formula  space group  system  theory  remark  result
a single Cr adatom on Si(100)-(2×1), with one Cl on each dimer atom  -  -  rev-vdW-DF2  the same calculation in r2SCAN+rVV10 missed its lab check on metal adatoms; the adatom is metastable, as it's lower once it enters or rearranges the surface  adsorption energy referenced to the isolated gas-phase atom (negative if bound) -1.848 eV
monoclinic ZrO2  P21/c  Nb on Zr's site next to interstitial F, charge +1, spin 1/2, about C1 symmetry, nucleus: Zr with 7 O at 2.07 to 2.29 Å and 1 F at 2.25 Å, 2.22 Å from the atom with the most spin  DD-PBE0 on HSE06 geometries  a lower, rearranged state exists; the isotropic part lacks core polarization  anisotropic component (A∥ − A$_{iso}$)/2 of the ⁹¹Zr hyperfine tensor -1.46 MHz
a single Nb adatom on Pt(111)  -  unreacted with the surface  RPBE  the same calculation in r2SCAN+rVV10 missed its lab check  binding energy relative to the free atom (positive = bound) 6.52 eV
bare TiN(100) surface  -  ordered monolayer of the amine C4H11N (R-NH2 → RNH2*, R = butyl), 3.74 molecules per nm², 1 per cell  optB88-vdW on rev-vdW-DF2 geometries  this kind of calculation missed its lab check; such changes were mostly too negative; noisy by about 0.05 eV; its size may be too small, as electrons can leak through the layer  ΔΦ -1.53 eV
In-Ga-O in the amorphous phase (In:Ga at. ratio 2:1)  -  O atom (neighbours Ga at 1.98 Å (which has 5 O), In at 2.14 Å (5 O), In at 2.18 Å (6 O), In at 2.27 Å (6 O)), defect-free, quenched sample 8  r2SCAN  not checked against measurements; a learned potential made the glass  initial-state contribution to the O 1s binding energy shift from the average over O atoms in the defect-free film -0.05 eV
Ga-Zn-O in the amorphous phase (Ga:Zn at. ratio 2:1)  -  O atom (bonded to 3 Ga; 3.33 Å from the defect) at an O vacancy (charge +2; the missing O was bonded to 2 Ga and 2 Zn; nearest metals Ga at 2.1 Å, Zn at 2.2 Å, Ga at 2.4 Å, Ga at 3.5 Å and Zn at 3.5 Å)  HSE06 on r2SCAN geometries  such values missed their lab check; a learned potential made the glass; includes a lasting rearrangement of the glass  ¹⁷O NMR quadrupolar coupling parameter C_Q 6.00 MHz
amorphous Ga-Zn oxide (Ga:Zn = 5:1)  -  O atom (bonded to 3 Ga and 1 Zn; 3.43 Å from the defect) at interstitial H (charge +1; as a hydroxyl; nearest metals Ga at 2.3 Å, Zn at 2.4 Å, Zn at 2.8 Å, Ga at 3.0 Å and Ga at 3.3 Å)  r2SCAN  not checked against measurements; a learned potential made the glass; without the cell's charged background, about 0.2 eV higher per unit of positive charge; with the core hole its sign may differ  initial-state contribution to the O 1s binding energy shift from the average over O atoms in the defect-free film 0.33 eV; initial-state ΔBE(O 1s) vs. the same atom without the defect 0.07 eV
pristine (-111) facet of m-HfO$_{2}$  -  surface Hf atom (bonded to 6 O, and to Cl of the adsorbate; 0.9 Å below the adsorbate-free surface's top heavy atom; one of 3 alike) beside intact adsorbed Si2Cl6, coverage 0.76 per nm²  r2SCAN on r2SCAN+rVV10 geometries  at best metastable, as a reacted form is lower  ground-state QTAIM charge of Hf 2.63 e; Hf Bader charge (core-hole state, incl. hole charge) 2.75 e; spread of initial-state Hf 4f7/2 binding-energy shifts over like sites (maximum minus minimum) 0.07 eV
ZnO (zinc oxide)  -  vanadium atom occupying a Zn lattice site, net spin 1 μB at charge +2 and 2 μB at charge +1  HSE06 + one-dimensional multiphonon theory  other routes probably dominate; such values missed their lab check badly, and real capture can be far faster  direct nonradiative multiphonon hole capture cross section at T = 150 K, initial charge state +1 1.2e-21 cm²; direct nonradiative multiphonon hole capture cross section at T = 450 K, initial charge state +1 2.2e-20 cm²; hole capture coefficient C$_{p}$ at 300 K by direct multiphonon capture, initial charge state +1 7.9e-14 cm³/s; E$_{a}$ of the hole-capture cross-section σ$_{p}$(T) around 300 K (initial charge state q = +1) 0.06 eV
Ru (ruthenium)  #194  Al_Ru–P_Ru defect pair, 96-site supercell, 5.00 Å apart, on lattice sites 5.06 Å apart, sharing 1 host neighbour  r2SCAN  -  change in total relaxation volume on association of the two defects -0.1 Å³; largest shift in position of any host atom 0.05 angstrom; Al Bader charge 2.00 e; closest Al-Ru contact 2.65 angstrom; distance of the aluminum atom from its nominal lattice position 0.02 angstrom; P Bader charge -0.35 e
GaAs (gallium arsenide)  -  (V$_{As}$–C$_{As}$) defect complex, net spin 0 μB at charge +2 and 1 μB at charge +1  r2SCAN  one charge is never the lowest (negative U); such energies were too low in their lab check  vertical optical emission energy, conduction band to defect, charge +2 before capture 0.44 eV; vertical optical ionization energy, hole to the valence band, initial charge state +2 0.52 eV
Mg on Ga's site with added H near the interface of SiO2 on the polar faces of GaN  -  3.5 Å into the GaN from interface 1, the Ga face, (0001), of GaN against SiO2  HSE06  one site in one model; not checked against measurements  energy released on binding a free H atom, with the defect in charge state 0 both before and after 4.11 eV; binding energy relative to an isolated H atom (positive if bound) with the Fermi level at the valence band maximum of GaN 4.03 eV; E$_{b}$ vs. free H atom (E$_{F}$ = E$_{v}$ + E$_{g}$/2 in GaN, > 0 if bound) 2.42 eV; binding energy relative to an isolated H atom with the Fermi level at the conduction band minimum of GaN (positive = bound) 0.82 eV
interstitial H in non-crystalline In-Y oxide of metal ratio In:Y = 5:1  -  mean over sites  r2SCAN  a learned potential made the glass; probably too shallow; leaves out levels buried in the valence band, so may be too shallow  occupied KS level of H measured from the conduction-band minimum, q = -1 -1.14 eV
bare θ-TaN(0001), ending in Ta  -  Cl atom (in Cl2Hf; bonded to Hf, and to Ta of the surface; one of 2 alike) of reacted HfCl4 (split into Cl2Hf (on Ta) and 2 × Cl (on Ta)), coverage 1.12 per nm²  r2SCAN ΔSCF on r2SCAN+rVV10 geometries  not checked against measurements; the surface is metastable, as it has a lower form; other products may be lower  Cl 2p3/2 binding energy shift relative to Cl bonded to Hf in gas-phase HfCl$_{4}$ (work function of the adsorbate-free surface added) -1.92 eV; Cl 2p3/2 BE shift, initial-state part (adsorbate-free surface WF added, reference: Cl bonded to Hf in gas-phase HfCl$_{4}$) 0.59 eV; Cl 2p3/2 BE shift due to final-state effects, referenced to Cl bound to Hf in HfCl$_{4}$ vapor (WF of the adsorbate-free surface added to the BE) -2.51 eV
amorphous SiO$_{2}$ layer between (0001)-oriented ruthenium electrodes with an additional 1.1 oxygen atoms per square nanometre  -  O atom (bonded to 1 Si at 1.61 Å and 1 Ru at 2.04 Å with an angle of 146°; 2.1 Å from the defect's centre; 2.0 Å into the amorphous SiO2 from the electrode's outer plane) at an O vacancy (3.8 Å into the amorphous SiO2 from the electrode's outer plane) in a stack  r2SCAN ΔSCF  atoms' shifts narrowly missed their lab check; one small model of the interface; the oxide's binding energies are probably too high  O 1s XPS peak position in binding energy (E$_{F}$ = 0, calibrated to one measured peak) 529.79 eV
Ru(tmm)(CO)3 adsorbed on Al-terminated RuAl(100) precovered with 5.0 C2H5 per nm²  -  1.61 nm² cell, tmm: trimethylenemethane  optB88-vdW//rev-vdW-DF2  the same calculation in rev-vdW-DF2 missed its lab check on clean surfaces  adsorption energy, with more negative values meaning stronger binding -0.53 eV
amorphous In-Ga-Zn oxide (In:Ga:Zn = 2:3:1)  -  In atom (bonded to 6 O; 3.57 Å from the defect) at an O vacancy (charge +2; the missing O was bonded to 1 In and 2 Ga; nearest metals Ga at 1.9 Å, In at 2.0 Å, Ga at 2.2 Å, In at 2.9 Å and Ga at 3.6 Å)  HSE06 on r2SCAN geometries  such values missed their lab check, which had only other elements; a learned potential made the glass; includes a lasting rearrangement of the glass  ¹¹⁵In NMR quadrupolar coupling parameter C_Q 46 MHz
additional hafnium atom in the amorphous Si$_{3}$N$_{4}$ matrix  -  charge 0, mean over cells  HSE06 on r2SCAN geometries  not checked against measurements; a learned potential made the glass; the guest binds to a flaw of the glass in some cells; a lower path may be missing  activation barrier for moving 10 Å from the ground-state site 5.81 eV
a single Al adatom at a close-packed step of V(110)  -  -  PBEsol  -  d$_{NN}$(V) at the step foot 2.58 angstrom; Bader charge at the foot of the step -0.05 e; Hirshfeld local magnetic moment magnitude at the bottom of the step 0.00 μ_B
Pt$_{2}$Si (diplatinum silicide)  #139  isolated [110] wire in vacuum, 0.92 nm in diameter,, 24 atoms per repeat, as Pt16Si8, 300 K, current along the wire  PBEsol on rescaled r2SCAN geometries  not checked against measurements; very sensitive to the Fermi level  G$_{ball}$ 1.34 G₀; ballistic electrical conductance divided by cross-section area 0.157 ×10¹⁵ S/m²; ballistic conductance per unit area relative to bulk 0.290; fraction of bulk conductivity at the same constant scattering time 0.0889
bixbyite indium oxide  -  Co$_{In}$ defect, on the In site with 6 O neighbours at a mean 2.18 Å, net spin 4 μB at charge 0 and 3 μB at charge -1  r2SCAN  the spin is unsure; a lower electronic state was found; the carrier changes its orbital on the way; a real capture probably passes through an excited state; one charge would lose its carrier to a band; the host also self-traps holes; from an extrapolated curve; such barriers missed their lab check, and real ones can be far lower  classical hole capture barrier at charge -1 from the configuration coordinate diagram 0.39 eV; Marcus barrier height for hole trapping at the defect with charge -1 0.45 eV
interstitial F beneath the Ni-terminated (100) surface of δ-Ni$_{2}$Si  -  axes b < a < c, the most weakly bound atom of an adsorbed layer of 5.7 F atoms/nm² (3 per cell), with the others left on the surface, most stable site up to 2.15 Å deep  RPBE on rescaled rev-vdW-DF2 geometries  the same calculation in rev-vdW-DF2 missed its lab check on pure metals  ΔE relative to on-surface F 3.15 eV
clean AlAs(110) surface  -  neutral O atom on As's site, 1.36 nm² cell  rev-vdW-DF2//r2SCAN+rVV10  r2SCAN+rVV10 missed its lab check; includes a rearrangement of the surface; the dopant has lost some of that site's bonds  E$_{seg}$(6→surface), negative = favourable -1.07 eV; segregation energy, 6th atomic layer → 2nd atomic layer (negative = favourable) -0.60 eV; E$_{seg}$(6→3), negative = favourable 0.02 eV; E$_{seg}$, 6th → 4th layer (negative if favorable) -0.10 eV
amorphous In-Zn oxide (In:Zn = 5:1)  -  In atom (with a share of the trapped electrons; neighbours O at 2.21, 2.26, 2.27 and 2.44 Å; nearest metal Zn at 2.73 Å; 2.05 Å from the defect) at an O vacancy (charge 0; the missing O was bonded to 2 In and 1 Zn; nearest metals Zn at 1.7 Å, In at 2.1 Å, In at 2.5 Å, Zn at 2.7 Å and In at 3.0 Å)  HSE06 ΔSCF on r2SCAN geometries  not checked against measurements; a learned potential made the glass; it may ionize in a larger cell  ΔE$_{B}$(In 3d) with respect to the pristine-film In average -0.56 eV
the third transition state in the aqueous cleavage of the Si-O bond of SiF3-OAl(OH)2(H2O) (a cluster model of a silicate of Al) by HF with H3O⁺  -  3 further explicit waters, etchant at 1 mol/L, its parts already together, associative path; at this point: Si-O forms  ωB97M-V/SMD//B3LYP-D4  -  bond order (Wiberg) of the Si–O linkage to the departing fragment 0.57; IAO charge on the central Si atom 2.06 e; leaving O atom charge (IAO) -0.83 e; Wiberg bond index of the forming Si–O bond 0.05
GaN (gallium nitride)  -  (Li$_{i}$–Zn$_{Ga}$) defect complex, in its lowest form at each charge  r2SCAN  not checked against measurements  relaxation volume in charge state 0 5.7 Å³; slope of the defect formation energy versus biaxial strain in the (001) plane (tensile positive) for charge state 0 -114 meV/%; lowest slope of formation energy vs. tensile strain among defect orientations, uniaxial stress along [100], charge 0 -41 meV/%; rate of change of the formation energy with uniaxial-stress tensile strain along [100], q = 0, highest value over orientations -33 meV/%
low quartz (silica)  -  (Li$_{i}$–Sn$_{Si}$) defect complex, charge 0, spin 1/2, about C1 symmetry, nucleus: Si with 4 O at 1.59 to 1.62 Å, 3.22 Å from the atom with the most spin  PBEsol on HSE06 geometries  -  N↑ − N↓ in the atom's Voronoi cell 0.005 electrons
amorphous In-Ga-Zn-O (In:Ga:Zn = 1:2:1)  -  Ga atom (bonded to 4 O; 2.89 Å from the defect) at an O vacancy holding one H (charge +1; as H on metal; the missing O was bonded to 1 In and 2 Ga; nearest metals Ga at 1.7 Å, In at 2.7 Å, Ga at 2.9 Å, Ga at 3.0 Å and Zn at 3.1 Å)  r2SCAN  such values missed their lab check; a learned potential made the glass  ⁷¹Ga quadrupole coupling constant (C_Q) 35.8 MHz; EFG asymmetry parameter η 0.47
hydroxylated hexagonal La2O3(0001), with 10.0 OH per nm²  -  band of the O-H stretch of weakly hydrogen-bonded OH bonded to two La (one mode per cell) at the reacting site before the step O-H* + HfCl4 → O-HfCl3* + HCl, 1.2 nm² cell  r2SCAN+rVV10  such values missed their lab check in r2SCAN+rVV10; one of several forms of this termination  ν̃_harm 3796 cm^-1; harmonic wavenumber with deuterium substituted for hydrogen 2762 cm^-1
bare InP(110) surface  -  surface P atom (bonded to 3 In, and to Ti of the adsorbate; 0.2 Å below the adsorbate-free surface's top heavy atom) beside the adsorbed product of the step Ti(NMe2)4 → Ti(NMe2)3* + NMe2*, coverage 0.68 per nm²  PBEsol ΔSCF on r2SCAN+rVV10 geometries  its lab check passed, but had no case like this; the product may have lower forms  BE(P 2p3/2) relative to E$_{vac}$ of the surface prior to adsorption (single-line experimental calibration) 133.55 eV; P 2p3/2 BE shift from the substrate signal 0.05 eV
hafnon (hafnium silicate)  -  (V$_{O}$–P$_{Si}$) defect complex, charge +1, atom: O with 1 P at 1.60 Å and 2 Hf at 2.27 Å, 1.6 Å from the defect  PBEsol ΔSCF on r2SCAN geometries  such values missed their lab check  O 1s XPS chemical shift relative to the defect-free host 0.60 eV
hydroxyl-covered MgO(111) bearing 13.1 bridge-bonded OH per nm²  -  surface O atom (bonded to 3 Mg, and to Mg of the adsorbate; level with the adsorbate-free surface's top heavy atom) beside the adsorbed product of the step O-Mg(C5H5)* + O3 → O-Mg(C5H5O3)* (earlier: MgCp2 binds at O-H and loses Cp as CpH), coverage 1.09 per nm²  PBEsol ΔSCF on r2SCAN+rVV10 geometries  its lab check passed, but had no case like this; the product may have lower forms  BE(O 1s) relative to E$_{vac}$ of the surface prior to adsorption (single-line experimental calibration) 531.55 eV; O 1s BE shift from the substrate signal -0.82 eV